Relaxed structures from a DFT study of Zr at the coincidence interface of Mo(110) with bcc Ta(110)

They can include metastable forms and reference structures, such as a clean host or a free molecule. Learned potentials proposed many of the starting structures, and made any amorphous part.

A periodic cell (Mo54Ta32Zr), relaxed in r2SCAN with the first 17 atoms held:
87
Lattice="8.1857 0 0 -2.7286 7.7175 0 -0.6268 1.2572 22.9193" pbc="T T T"
Ta 3.364 1.287 19.558
Ta 6.138 2.074 19.581
Ta 0.764 3.126 19.567
Ta 3.575 4.18 19.581
Ta -1.836 4.964 19.558
Ta 0.819 6.128 19.581
Ta 3.491 6.987 19.611
Ta -2.021 7.843 19.581
Mo 5.173 5.881 21.932
Mo 1.683 8.348 21.932
Mo 3.439 3.192 22.01
Mo 6.141 3.328 22.01
Mo -0.281 5.822 22.01
Mo 2.494 5.797 21.977
Mo -1.053 8.415 22.01
Mo 4.36 8.436 21.977
Mo 0.693 3.268 22.154
Mo 0.417 0.719 1.302
Mo 3.182 0.693 1.295
Mo 5.891 0.716 1.305
Mo -0.529 3.32 1.298
Mo 2.238 3.291 1.305
Mo 4.956 3.298 1.312
Mo -1.412 5.876 1.308
Mo 1.335 5.853 1.305
Mo 4.057 5.863 1.283
Mo 1.331 2.007 3.519
Mo 4.063 2.005 3.509
Mo 6.79 2.001 3.516
Mo 0.416 4.585 3.51
Mo 3.147 4.579 3.516
Mo 5.874 4.579 3.513
Mo -0.496 7.152 3.509
Mo 2.238 7.151 3.512
Mo 4.966 7.15 3.527
Mo 3.145 0.717 5.747
Mo 5.881 0.722 5.744
Mo -0.492 3.29 5.745
Mo 2.224 3.273 5.717
Mo 4.981 3.283 5.739
Mo -1.398 5.872 5.747
Mo 1.318 5.876 5.739
Mo 4.074 5.888 5.716
Mo 0.418 0.721 5.753
Mo 1.322 1.998 7.988
Mo 4.075 1.958 7.98
Mo 6.794 2.002 7.988
Mo 0.37 4.586 7.984
Zr 3.148 4.58 7.986
Mo 5.93 4.581 7.987
Mo -0.492 7.16 7.971
Mo 2.221 7.199 7.981
Mo 4.98 7.165 7.991
Mo 0.438 0.701 10.199
Mo 3.147 0.719 10.208
Mo 5.883 0.718 10.214
Mo -0.48 3.284 10.208
Mo 2.214 3.276 10.242
Mo 4.982 3.296 10.232
Mo -1.4 5.864 10.206
Mo 1.293 5.882 10.216
Mo 4.056 5.894 10.233
Ta 6.898 1.943 12.489
Ta 1.417 1.997 12.547
Ta 4.122 2.098 12.499
Mo 5.803 4.47 12.464
Ta 0.288 4.562 12.533
Ta 3.049 4.668 12.507
Ta 4.997 7.026 12.506
Ta -0.498 7.135 12.591
Ta 2.198 7.238 12.561
Ta -1.852 5.194 14.949
Ta 3.402 1.089 14.991
Ta 6.066 2.186 15.045
Ta 0.711 3.163 15.044
Ta 0.91 5.983 14.986
Ta 3.557 6.937 15.031
Ta -2.054 8.055 14.978
Ta 3.584 3.973 15.055
Ta 7.55 1.197 17.294
Ta 2.091 2.158 17.3
Ta 4.859 3.116 17.276
Ta -0.579 4.093 17.276
Ta 2.164 5.054 17.303
Ta 4.889 6.023 17.275
Ta -0.596 6.981 17.282
Ta 2.112 7.929 17.289

A periodic cell (Mo54Ta32Zr), relaxed in r2SCAN with the first 17 atoms held:
87
Lattice="8.1857 0 0 -2.7286 7.7175 0 -0.6268 1.2572 22.9193" pbc="T T T"
Ta 3.364 1.287 19.558
Ta 6.138 2.074 19.581
Ta 0.764 3.126 19.567
Ta 3.575 4.18 19.581
Ta -1.836 4.964 19.558
Ta 0.819 6.128 19.581
Ta 3.491 6.987 19.611
Ta -2.021 7.843 19.581
Mo 5.173 5.881 21.932
Mo 1.683 8.348 21.932
Mo 3.439 3.192 22.01
Mo 6.141 3.328 22.01
Mo -0.281 5.822 22.01
Mo 2.494 5.797 21.977
Mo -1.053 8.415 22.01
Mo 4.36 8.436 21.977
Mo 0.693 3.268 22.154
Mo 0.419 0.718 1.305
Mo 3.185 0.69 1.295
Mo 5.89 0.719 1.305
Mo -0.532 3.32 1.298
Mo 2.236 3.292 1.305
Mo 4.954 3.299 1.312
Mo -1.409 5.873 1.309
Mo 1.337 5.853 1.302
Mo 4.057 5.866 1.285
Mo 1.334 2.002 3.509
Mo 4.054 2.011 3.509
Mo 6.786 2.004 3.511
Mo 0.419 4.58 3.52
Mo 3.143 4.581 3.521
Mo 5.866 4.584 3.513
Mo -0.488 7.146 3.51
Mo 2.244 7.149 3.523
Mo 4.971 7.148 3.517
Mo 0.432 0.711 5.74
Mo 3.15 0.714 5.749
Mo 5.861 0.698 5.717
Mo -0.477 3.316 5.716
Mo 2.238 3.298 5.746
Mo 4.954 3.302 5.74
Mo -1.393 5.869 5.747
Mo 4.053 5.864 5.744
Mo 1.331 5.864 5.752
Mo 1.379 2.003 7.982
Mo 4.006 2.005 7.98
Zr 6.788 2.005 7.986
Mo 0.426 4.593 7.989
Mo 3.141 4.581 7.99
Mo 5.859 4.628 7.987
Mo -0.48 7.149 7.971
Mo 2.232 7.139 7.988
Mo 4.99 7.105 7.985
Mo 0.449 0.693 10.214
Mo 3.149 0.716 10.208
Mo 5.87 0.692 10.241
Mo -0.462 3.303 10.234
Mo 2.233 3.296 10.214
Mo 4.965 3.307 10.232
Mo -1.398 5.861 10.207
Mo 1.304 5.874 10.201
Mo 4.044 5.869 10.208
Ta 6.902 1.94 12.504
Ta 4.122 2.098 12.498
Mo 5.799 4.472 12.464
Ta 0.294 4.557 12.517
Ta 3.053 4.664 12.492
Ta 5.002 7.021 12.519
Ta 2.203 7.232 12.544
Ta 1.422 1.992 12.564
Ta -0.495 7.133 12.59
Ta -1.85 5.192 14.948
Ta 3.4 1.087 14.991
Ta 0.707 3.162 15.045
Ta 3.582 3.973 15.049
Ta 0.912 5.983 14.98
Ta 3.557 6.938 15.03
Ta -2.055 8.053 14.984
Ta 6.064 2.184 15.051
Ta 7.549 1.196 17.296
Ta 2.091 2.158 17.302
Ta 4.858 3.117 17.276
Ta -0.579 4.093 17.275
Ta 2.164 5.054 17.301
Ta 4.889 6.022 17.276
Ta -0.596 6.98 17.282
Ta 2.113 7.928 17.287

A periodic cell (Mo54Ta32Zr), relaxed in r2SCAN with the first 17 atoms held:
87
Lattice="8.1857 0 0 -2.7286 7.7175 0 -0.6268 1.2572 22.9193" pbc="T T T"
Ta 3.364 1.287 19.558
Ta 6.138 2.074 19.581
Ta 0.764 3.126 19.567
Ta 3.575 4.18 19.581
Ta -1.836 4.964 19.558
Ta 0.819 6.128 19.581
Ta 3.491 6.987 19.611
Ta -2.021 7.843 19.581
Mo 5.173 5.881 21.932
Mo 1.683 8.348 21.932
Mo 3.439 3.192 22.01
Mo 6.141 3.328 22.01
Mo -0.281 5.822 22.01
Mo 2.494 5.797 21.977
Mo -1.053 8.415 22.01
Mo 4.36 8.436 21.977
Mo 0.693 3.268 22.154
Mo 0.419 0.716 1.307
Mo 3.185 0.691 1.289
Mo 5.889 0.718 1.305
Mo -0.529 3.32 1.297
Mo 2.239 3.288 1.304
Mo 4.956 3.298 1.314
Mo -1.41 5.873 1.309
Mo 1.334 5.853 1.308
Mo 4.057 5.864 1.283
Mo 1.334 2.001 3.513
Mo 4.059 2.007 3.519
Mo 6.791 1.999 3.512
Mo 0.426 4.576 3.509
Mo 3.144 4.58 3.517
Mo 5.869 4.58 3.512
Mo -0.494 7.146 3.517
Mo 2.238 7.149 3.516
Mo 4.962 7.153 3.517
Mo 0.422 0.721 5.745
Mo 5.872 0.715 5.744
Mo -0.479 3.283 5.74
Mo 2.237 3.287 5.746
Mo 4.953 3.269 5.717
Mo -1.382 5.886 5.717
Mo 1.331 5.868 5.744
Mo 4.045 5.874 5.741
Mo 3.15 0.718 5.756
Mo 1.336 1.999 7.983
Mo 4.045 1.986 7.983
Mo 6.805 1.956 7.987
Mo 0.464 4.577 7.985
Mo 3.095 4.577 7.987
Zr 5.875 4.577 7.988
Mo -0.482 7.16 7.974
Mo 2.232 7.153 7.983
Mo 4.952 7.194 7.985
Mo 0.437 0.699 10.209
Mo 3.149 0.718 10.197
Mo 5.879 0.71 10.214
Mo -0.469 3.272 10.211
Mo 2.229 3.289 10.214
Mo -1.385 5.881 10.237
Mo 1.304 5.873 10.21
Mo 4.03 5.875 10.211
Mo 4.959 3.28 10.254
Ta 6.901 1.935 12.509
Ta 1.417 1.988 12.548
Ta 4.12 2.092 12.487
Mo 5.801 4.469 12.463
Ta 0.29 4.55 12.529
Ta 3.047 4.662 12.511
Ta 4.992 7.019 12.517
Ta 2.197 7.228 12.545
Ta -0.501 7.126 12.584
Ta -1.849 5.194 14.949
Ta 3.401 1.086 14.988
Ta 0.713 3.161 15.043
Ta 0.914 5.98 14.981
Ta 3.555 6.939 15.03
Ta -2.056 8.055 14.979
Ta 6.064 2.189 15.053
Ta 3.589 3.972 15.056
Ta 7.551 1.197 17.295
Ta 2.092 2.158 17.3
Ta 4.86 3.117 17.278
Ta -0.577 4.095 17.276
Ta 2.165 5.056 17.302
Ta 4.891 6.023 17.276
Ta -0.595 6.982 17.28
Ta 2.113 7.929 17.287

A periodic cell (Mo54Ta32Zr), relaxed in r2SCAN with the first 17 atoms held:
87
Lattice="8.1857 0 0 -2.7286 7.7175 0 -0.6268 1.2572 22.9193" pbc="T T T"
Ta 3.364 1.287 19.558
Ta 6.138 2.074 19.581
Ta 0.764 3.126 19.567
Ta 3.575 4.18 19.581
Ta -1.836 4.964 19.558
Ta 0.819 6.128 19.581
Ta 3.491 6.987 19.611
Ta -2.021 7.843 19.581
Mo 5.173 5.881 21.932
Mo 1.683 8.348 21.932
Mo 3.439 3.192 22.01
Mo 6.141 3.328 22.01
Mo -0.281 5.822 22.01
Mo 2.494 5.797 21.977
Mo -1.053 8.415 22.01
Mo 4.36 8.436 21.977
Mo 0.693 3.268 22.154
Mo 0.415 0.721 1.307
Mo 3.185 0.69 1.296
Mo 5.889 0.718 1.299
Mo -0.53 3.322 1.298
Mo 2.239 3.29 1.303
Mo 4.957 3.298 1.313
Mo -1.412 5.876 1.307
Mo 1.335 5.852 1.307
Mo 4.056 5.866 1.284
Mo 1.334 2.003 3.509
Mo 4.062 2.007 3.513
Mo 6.787 2.006 3.522
Mo 0.42 4.582 3.51
Mo 3.152 4.577 3.517
Mo 5.865 4.585 3.513
Mo 2.241 7.147 3.523
Mo -0.496 7.153 3.505
Mo 4.962 7.155 3.521
Mo 0.413 0.72 5.745
Mo 3.154 0.723 5.748
Mo -0.507 3.274 5.715
Mo 2.251 3.285 5.741
Mo 4.967 3.289 5.744
Mo -1.412 5.879 5.743
Mo 1.346 5.89 5.714
Mo 4.058 5.872 5.745
Mo 5.876 0.722 5.753
Mo 1.349 1.963 7.98
Mo 4.062 2 7.983
Mo 6.777 1.996 7.992
Zr 0.418 4.585 7.986
Mo 3.198 4.576 7.987
Mo 5.827 4.588 7.988
Mo -0.506 7.202 7.969
Mo 2.248 7.165 7.987
Mo 4.964 7.158 7.987
Mo 0.436 0.701 10.208
Mo 3.148 0.725 10.208
Mo 5.883 0.718 10.203
Mo -0.493 3.266 10.235
Mo 2.238 3.292 10.22
Mo 4.971 3.302 10.227
Mo -1.411 5.87 10.213
Mo 1.317 5.9 10.24
Mo 4.043 5.875 10.207
Ta 6.898 1.953 12.486
Ta 4.123 2.095 12.487
Mo 5.796 4.482 12.466
Ta 0.289 4.562 12.528
Ta 3.053 4.663 12.512
Ta 4.993 7.033 12.507
Ta 2.197 7.229 12.542
Ta 1.421 1.996 12.564
Ta -0.503 7.136 12.601
Ta 3.404 1.087 14.99
Ta 6.068 2.182 15.044
Ta 0.709 3.163 15.046
Ta -1.854 5.191 14.951
Ta 0.911 5.983 14.982
Ta 3.556 6.931 15.025
Ta -2.057 8.052 14.984
Ta 3.584 3.966 15.057
Ta 7.55 1.194 17.294
Ta 2.091 2.157 17.301
Ta 4.86 3.113 17.276
Ta -0.579 4.091 17.276
Ta 2.163 5.054 17.302
Ta 4.889 6.021 17.276
Ta -0.596 6.98 17.283
Ta 2.113 7.927 17.286

A periodic cell (Mo54Ta32Zr), relaxed in r2SCAN with the first 17 atoms held:
87
Lattice="8.1857 0 0 -2.7286 7.7175 0 -0.6268 1.2572 22.9193" pbc="T T T"
Ta 3.364 1.287 19.558
Ta 6.138 2.074 19.581
Ta 0.764 3.126 19.567
Ta 3.575 4.18 19.581
Ta -1.836 4.964 19.558
Ta 0.819 6.128 19.581
Ta 3.491 6.987 19.611
Ta -2.021 7.843 19.581
Mo 5.173 5.881 21.932
Mo 1.683 8.348 21.932
Mo 3.439 3.192 22.01
Mo 6.141 3.328 22.01
Mo -0.281 5.822 22.01
Mo 2.494 5.797 21.977
Mo -1.053 8.415 22.01
Mo 4.36 8.436 21.977
Mo 0.693 3.268 22.154
Mo 0.417 0.718 1.307
Mo 3.182 0.693 1.296
Mo 5.889 0.719 1.304
Mo -0.529 3.32 1.298
Mo 2.238 3.29 1.299
Mo 4.954 3.3 1.313
Mo -1.409 5.874 1.307
Mo 1.338 5.852 1.306
Mo 4.059 5.866 1.284
Mo 1.329 2.005 3.52
Mo 4.055 2.011 3.513
Mo 6.782 2.007 3.511
Mo 0.425 4.579 3.514
Mo 3.149 4.58 3.526
Mo 5.875 4.579 3.513
Mo -0.487 7.146 3.506
Mo 2.238 7.152 3.512
Mo 4.967 7.151 3.517
Mo 0.434 0.743 5.715
Mo 3.149 0.724 5.748
Mo 5.862 0.729 5.74
Mo -0.487 3.296 5.744
Mo 4.963 3.291 5.743
Mo 4.043 5.844 5.715
Mo -1.383 5.857 5.743
Mo 1.331 5.86 5.745
Mo 2.239 3.294 5.754
Mo 1.337 2.017 7.988
Mo 4.049 2.007 7.983
Mo 6.767 2.051 7.986
Mo 5.899 4.535 7.988
Mo 0.424 4.577 7.985
Mo 3.139 4.564 7.994
Mo -0.439 7.151 7.969
Mo 2.19 7.153 7.979
Zr 4.971 7.151 7.986
Mo 0.456 0.721 10.239
Mo 3.152 0.721 10.207
Mo 5.875 0.72 10.219
Mo -0.477 3.285 10.208
Mo 2.232 3.296 10.203
Mo 4.973 3.298 10.228
Mo -1.39 5.854 10.212
Mo 1.302 5.873 10.21
Mo 4.029 5.852 10.234
Ta 6.896 1.943 12.511
Ta 1.414 1.99 12.545
Ta 4.118 2.097 12.486
Mo 5.81 4.471 12.466
Ta 0.298 4.557 12.519
Ta 3.058 4.667 12.49
Ta 5 7.023 12.514
Ta -0.494 7.129 12.603
Ta 2.2 7.237 12.56
Ta 3.399 1.091 14.991
Ta 0.706 3.16 15.039
Ta 3.583 3.976 15.048
Ta -1.85 5.189 14.952
Ta 0.912 5.981 14.985
Ta 3.559 6.936 15.03
Ta -2.054 8.053 14.98
Ta 6.059 2.182 15.054
Ta 7.551 1.196 17.295
Ta 2.091 2.158 17.299
Ta 4.856 3.117 17.276
Ta -0.579 4.092 17.276
Ta 2.164 5.054 17.3
Ta 4.888 6.022 17.276
Ta -0.596 6.98 17.283
Ta 2.112 7.929 17.288

A periodic cell (Mo54Ta32Zr), relaxed in r2SCAN with the first 17 atoms held:
87
Lattice="8.1857 0 0 -2.7286 7.7175 0 -0.6268 1.2572 22.9193" pbc="T T T"
Ta 3.364 1.287 19.558
Ta 6.138 2.074 19.581
Ta 0.764 3.126 19.567
Ta 3.575 4.18 19.581
Ta -1.836 4.964 19.558
Ta 0.819 6.128 19.581
Ta 3.491 6.987 19.611
Ta -2.021 7.843 19.581
Mo 5.173 5.881 21.932
Mo 1.683 8.348 21.932
Mo 3.439 3.192 22.01
Mo 6.141 3.328 22.01
Mo -0.281 5.822 22.01
Mo 2.494 5.797 21.977
Mo -1.053 8.415 22.01
Mo 4.36 8.436 21.977
Mo 0.693 3.268 22.154
Mo 0.42 0.718 1.307
Mo 3.184 0.693 1.294
Mo 5.892 0.717 1.304
Mo -0.532 3.323 1.298
Mo 2.236 3.292 1.303
Mo 4.954 3.297 1.313
Mo -1.41 5.874 1.303
Mo 1.335 5.854 1.307
Mo 4.059 5.863 1.284
Mo 1.326 2.009 3.509
Mo 4.059 2.01 3.509
Mo 6.791 2.002 3.511
Mo 0.417 4.584 3.514
Mo 3.144 4.583 3.516
Mo 5.87 4.582 3.523
Mo 2.247 7.146 3.511
Mo 4.971 7.149 3.521
Mo -0.49 7.151 3.517
Mo 0.419 0.717 5.746
Mo 3.134 0.697 5.716
Mo 5.89 0.711 5.741
Mo -0.491 3.301 5.745
Mo 2.226 3.305 5.742
Mo 4.983 3.315 5.713
Mo 1.328 5.864 5.743
Mo 4.064 5.87 5.744
Mo -1.398 5.867 5.755
Mo 1.284 2.012 7.982
Zr 4.059 2.007 7.981
Mo 6.839 2.007 7.987
Mo 0.414 4.59 7.986
Mo 3.131 4.627 7.988
Mo 5.889 4.599 7.991
Mo -0.491 7.147 7.973
Mo 2.26 7.11 7.981
Mo 4.98 7.151 7.987
Mo 0.439 0.705 10.208
Mo 3.136 0.701 10.236
Mo 5.895 0.715 10.218
Mo -0.473 3.292 10.209
Mo 2.225 3.306 10.219
Mo -1.4 5.861 10.196
Mo 1.307 5.878 10.211
Mo 4.049 5.879 10.208
Mo 4.988 3.322 10.254
Mo 5.812 4.488 12.45
Ta 6.908 1.954 12.509
Ta 4.129 2.108 12.499
Ta 0.301 4.571 12.517
Ta 3.059 4.678 12.51
Ta 5.006 7.038 12.504
Ta 1.425 2.007 12.563
Ta -0.488 7.146 12.584
Ta 2.21 7.245 12.56
Ta -1.85 5.194 14.95
Ta 3.401 1.089 14.991
Ta 0.707 3.167 15.044
Ta 0.914 5.985 14.981
Ta 3.562 6.937 15.03
Ta -2.054 8.057 14.979
Ta 6.062 2.184 15.052
Ta 3.584 3.97 15.056
Ta 7.55 1.196 17.295
Ta 2.09 2.157 17.301
Ta 4.858 3.115 17.278
Ta -0.58 4.093 17.275
Ta 2.164 5.054 17.301
Ta 4.889 6.021 17.275
Ta -0.597 6.979 17.281
Ta 2.112 7.927 17.289

A periodic cell (Mo54Ta32Zr), relaxed in r2SCAN with the first 17 atoms held:
87
Lattice="8.1857 0 0 -2.7286 7.7175 0 -0.6268 1.2572 22.9193" pbc="T T T"
Ta 3.364 1.287 19.558
Ta 6.138 2.074 19.581
Ta 0.764 3.126 19.567
Ta 3.575 4.18 19.581
Ta -1.836 4.964 19.558
Ta 0.819 6.128 19.581
Ta 3.491 6.987 19.611
Ta -2.021 7.843 19.581
Mo 5.173 5.881 21.932
Mo 1.683 8.348 21.932
Mo 3.439 3.192 22.01
Mo 6.141 3.328 22.01
Mo -0.281 5.822 22.01
Mo 2.494 5.797 21.977
Mo -1.053 8.415 22.01
Mo 4.36 8.436 21.977
Mo 0.693 3.268 22.154
Mo 0.419 0.719 1.307
Mo 3.186 0.69 1.293
Mo 5.891 0.717 1.306
Mo -0.532 3.322 1.296
Mo 2.237 3.289 1.305
Mo 4.953 3.299 1.314
Mo -1.411 5.876 1.309
Mo 1.338 5.851 1.307
Mo 4.058 5.864 1.278
Mo 1.331 2.005 3.51
Mo 4.063 2.005 3.51
Mo 6.782 2.006 3.512
Mo 0.417 4.583 3.51
Mo 3.147 4.577 3.527
Mo 5.866 4.583 3.517
Mo -0.487 7.146 3.506
Mo 2.247 7.145 3.517
Mo 4.968 7.152 3.528
Mo 0.402 0.697 5.716
Mo 3.163 0.708 5.745
Mo 5.876 0.713 5.745
Mo -0.505 3.303 5.741
Mo 2.254 3.315 5.715
Mo 4.968 3.295 5.744
Mo -1.402 5.864 5.747
Mo 1.336 5.867 5.744
Mo 4.059 5.865 5.753
Zr 1.33 2.006 7.983
Mo 4.105 1.999 7.98
Mo 6.736 2.009 7.987
Mo 0.399 4.628 7.982
Mo 3.157 4.587 7.993
Mo 5.871 4.587 7.99
Mo -0.468 7.109 7.969
Mo 2.247 7.145 7.984
Mo 4.964 7.139 7.991
Mo 0.426 0.677 10.238
Mo 3.157 0.712 10.214
Mo 5.882 0.712 10.213
Mo -0.488 3.288 10.213
Mo 2.244 3.315 10.242
Mo 4.974 3.3 10.228
Mo -1.402 5.856 10.207
Mo 1.305 5.876 10.211
Mo 4.043 5.869 10.198
Ta 6.9 1.944 12.512
Ta 4.126 2.092 12.498
Mo 5.801 4.476 12.456
Ta 0.287 4.56 12.532
Ta 3.052 4.659 12.492
Ta 5.002 7.028 12.503
Ta 2.205 7.23 12.547
Ta 1.421 1.994 12.562
Ta -0.492 7.133 12.603
Ta -1.852 5.194 14.949
Ta 3.404 1.091 14.993
Ta 0.711 3.162 15.047
Ta 0.915 5.984 14.985
Ta 3.559 6.942 15.025
Ta -2.053 8.053 14.98
Ta 6.064 2.191 15.054
Ta 3.582 3.974 15.05
Ta 7.551 1.196 17.295
Ta 2.092 2.159 17.302
Ta 4.859 3.118 17.277
Ta -0.578 4.095 17.275
Ta 2.165 5.055 17.3
Ta 4.89 6.023 17.273
Ta -0.595 6.981 17.283
Ta 2.115 7.929 17.287

A periodic cell (Mo54Ta32Zr), relaxed in r2SCAN with the first 17 atoms held:
87
Lattice="8.1857 0 0 -2.7286 7.7175 0 -0.6268 1.2572 22.9193" pbc="T T T"
Ta 3.364 1.287 19.558
Ta 6.138 2.074 19.581
Ta 0.764 3.126 19.567
Ta 3.575 4.18 19.581
Ta -1.836 4.964 19.558
Ta 0.819 6.128 19.581
Ta 3.491 6.987 19.611
Ta -2.021 7.843 19.581
Mo 5.173 5.881 21.932
Mo 1.683 8.348 21.932
Mo 3.439 3.192 22.01
Mo 6.141 3.328 22.01
Mo -0.281 5.822 22.01
Mo 2.494 5.797 21.977
Mo -1.053 8.415 22.01
Mo 4.36 8.436 21.977
Mo 0.693 3.268 22.154
Mo 0.425 0.732 1.307
Mo 3.191 0.705 1.292
Mo 5.897 0.731 1.304
Mo -0.524 3.334 1.295
Mo 2.245 3.303 1.304
Mo 4.962 3.312 1.312
Mo -1.402 5.887 1.309
Mo 1.345 5.865 1.306
Mo 4.067 5.878 1.281
Mo 1.341 2.027 3.506
Mo 4.07 2.03 3.51
Mo 6.798 2.026 3.513
Mo 0.434 4.602 3.512
Mo 3.16 4.601 3.517
Mo 5.882 4.604 3.514
Mo -0.48 7.171 3.507
Mo 2.255 7.169 3.509
Mo 4.978 7.174 3.52
Mo 0.437 0.752 5.743
Mo 3.168 0.751 5.74
Mo 5.893 0.753 5.743
Mo -0.473 3.326 5.74
Mo 2.258 3.326 5.744
Mo 4.985 3.325 5.742
Mo -1.381 5.898 5.743
Mo 1.347 5.898 5.741
Mo 4.075 5.898 5.739
Mo 1.356 2.046 7.963
Mo 4.08 2.046 7.959
Mo 6.812 2.046 7.961
Mo 0.444 4.62 7.959
Mo 3.168 4.621 7.963
Mo 5.902 4.624 7.966
Mo -0.467 7.191 7.954
Mo 2.26 7.195 7.962
Mo 4.99 7.195 7.96
Mo 0.471 0.76 10.163
Mo 3.182 0.777 10.172
Mo 5.903 0.78 10.163
Mo -0.442 3.339 10.174
Mo 2.274 3.343 10.163
Mo 4.995 3.342 10.171
Mo -1.364 5.923 10.152
Mo 1.339 5.932 10.166
Mo 4.072 5.932 10.172
Ta 4.995 7.189 12.437
Ta 1.47 2.049 12.531
Ta 6.961 1.995 12.469
Ta 4.158 2.157 12.482
Ta 0.426 4.619 12.453
Zr 5.854 4.573 12.524
Ta 3.059 4.744 12.478
Ta -0.456 7.202 12.543
Ta 2.226 7.308 12.533
Ta 3.391 1.073 14.976
Ta 6.04 2.085 15.045
Ta 0.62 3.144 15.009
Ta 3.527 3.912 15.049
Ta 0.895 5.98 14.962
Ta 3.581 6.828 14.994
Ta -2.045 8.024 14.961
Ta -1.854 5.157 15.132
Ta 7.55 1.166 17.284
Ta 2.077 2.14 17.292
Ta 4.847 3.092 17.293
Ta -0.585 4.063 17.301
Ta 2.147 5.041 17.288
Ta 4.87 5.997 17.303
Ta -0.605 6.963 17.282
Ta 2.109 7.905 17.278

A periodic cell (Mo54Ta32Zr), relaxed in r2SCAN with the first 17 atoms held:
87
Lattice="8.1857 0 0 -2.7286 7.7175 0 -0.6268 1.2572 22.9193" pbc="T T T"
Ta 3.364 1.287 19.558
Ta 6.138 2.074 19.581
Ta 0.764 3.126 19.567
Ta 3.575 4.18 19.581
Ta -1.836 4.964 19.558
Ta 0.819 6.128 19.581
Ta 3.491 6.987 19.611
Ta -2.021 7.843 19.581
Mo 5.173 5.881 21.932
Mo 1.683 8.348 21.932
Mo 3.439 3.192 22.01
Mo 6.141 3.328 22.01
Mo -0.281 5.822 22.01
Mo 2.494 5.797 21.977
Mo -1.053 8.415 22.01
Mo 4.36 8.436 21.977
Mo 0.693 3.268 22.154
Mo 0.414 0.72 1.307
Mo 3.181 0.692 1.293
Mo 5.888 0.717 1.305
Mo -0.532 3.321 1.291
Mo 2.235 3.291 1.305
Mo 4.955 3.297 1.314
Mo -1.409 5.873 1.309
Mo 1.335 5.853 1.307
Mo 4.058 5.864 1.282
Mo 1.323 2.008 3.513
Mo 4.052 2.011 3.509
Mo 6.783 2.002 3.522
Mo 0.421 4.582 3.52
Mo 3.15 4.575 3.516
Mo 5.872 4.578 3.517
Mo 2.241 7.148 3.512
Mo 4.968 7.147 3.517
Mo -0.498 7.152 3.505
Mo 0.416 0.724 5.745
Mo 3.133 0.728 5.745
Mo 5.888 0.74 5.715
Mo 2.231 3.29 5.745
Mo 4.969 3.293 5.742
Mo 1.312 5.842 5.714
Mo -1.4 5.861 5.747
Mo 4.069 5.855 5.74
Mo -0.495 3.293 5.753
Mo 1.32 2.01 7.984
Mo 4.033 2.047 7.98
Mo 6.792 2.017 7.991
Mo 3.165 4.529 7.987
Mo 0.407 4.57 7.989
Mo 5.883 4.576 7.99
Zr 2.237 7.15 7.984
Mo 5.019 7.148 7.982
Mo -0.537 7.155 7.969
Mo 0.437 0.701 10.208
Mo 3.136 0.724 10.214
Mo 5.896 0.732 10.24
Mo -0.483 3.281 10.197
Mo 2.227 3.292 10.214
Mo 4.97 3.299 10.228
Mo -1.407 5.856 10.206
Mo 1.284 5.853 10.239
Mo 4.05 5.862 10.212
Ta 6.891 1.938 12.489
Ta 1.411 1.995 12.55
Ta 4.114 2.098 12.498
Mo 5.803 4.471 12.454
Ta 0.291 4.561 12.516
Ta 3.05 4.664 12.514
Ta 4.999 7.019 12.519
Ta -0.5 7.136 12.603
Ta 2.198 7.235 12.556
Ta -1.85 5.192 14.949
Ta 3.404 1.092 14.993
Ta 6.069 2.185 15.046
Ta 0.718 3.165 15.04
Ta 0.91 5.984 14.981
Ta 3.555 6.94 15.031
Ta -2.054 8.056 14.982
Ta 3.591 3.975 15.058
Ta 7.55 1.198 17.294
Ta 2.092 2.16 17.301
Ta 4.862 3.117 17.276
Ta -0.577 4.094 17.273
Ta 2.164 5.056 17.302
Ta 4.891 6.023 17.275
Ta -0.595 6.982 17.282
Ta 2.114 7.93 17.289
